DFT results

crystal	space group	system	functional	strain-induced change in total energy [meV atom⁻¹]	shearing stress (τ) [GPa]
monoclinic Cl8HfZr	P2, no. 3	+2.25% shear strain between [100] and [010]	SevenNet-0+D3(BJ) (machine-learned potential)	0.416	0.221